Computed values

Ni2Al3 in P-3m1, interstitial Cl, most stable site, Cl next to 4 Al, host Ni displaced off the lattice sites by DFT (r2SCAN) -> minimum Cl-Al distance 2.15 angstrom, distance from Cl to the nearest ideal Ni lattice site (vacant) 0.85 angstrom